KPbCl3 (Cmcm) was studied in r2SCAN+rVV10 shifted to the HSE06 gap, where its refractive index at long wavelengths equals 1.88, its electronic permittivity equals 3.55, its refractive index at 589 nm equals 1.94, its birefringence at long wavelengths equals 0.016, its birefringence at 589 nm equals 0.018 and its Abbe number equals 23.

Hf(Se2O5)(SeO4) (Cc) was studied in hybrid DFT (HSE06), where its calculated least direct gap equals 5.45 eV, its calculated band gap with spin-orbit coupling equals 5.42 eV and its calculated least direct gap with spin-orbit coupling equals 5.43 eV.